HSE06 hybrid DFT gives TiV$_{2}$H$_{6}$ (I4/mmm) a computed band gap of 0.0 eV.